DFT-r2SCAN gives Sr2GaSi (Amm2) a bulk modulus K of 40 GPa.
DFT-HSE06 gives FeSi-type OsSi (P213) a calculated direct band gap of 1.19 eV. In the lab, it shows a band gap of 0.34 eV (cubic).